| Crystal | Space group | Theory | net magnetization [μB/atom] |
|---|---|---|---|
| V2CrH6 | Immm | DFT (r2SCAN) | 0.0 |